A15 Ta3Au, biaxially strained by -0.5% in the (001) plane by r²SCAN -> lowest optical phonon at the zone centre (negative if imaginary) 74.89 cm⁻¹